When a Cl atom (bonded to H, and to Si of the surface) of intact adsorbed HCl on bare (101̄0) β-Si₃N₄ (adsorption density 0.76 nm⁻²) is calculated with r2SCAN on r2SCAN+rVV10 geometries (remark: at best metastable, as a reacted form is lower; less sure, as electrons probably drifted into a level that the hole pulls down), the Bader charge of Cl (with the core hole, counting its charge) is 0.18 e and the adsorbate's gain of Bader electrons with the core hole (which overstates the charge transfer) is 0.29. When a Cl atom (bonded to 3 Co of the surface; one of 2 alike) of reacted SOCl2 (split into S (on Co), O (on Co) and 2 × Cl (on Co)) on adsorbate-free Co (0001) facet (adsorption density 1.19 nm⁻²) is calculated with r2SCAN on r2SCAN+rVV10 geometries (remark: other products may be lower), the Bader charge of Cl (ground state) is -0.53 e, the Bader charge of Cl (with the core hole, counting its charge) is -0.04 e and the adsorbate's gain of Bader electrons with the core hole (which overstates the charge transfer) is 0.58.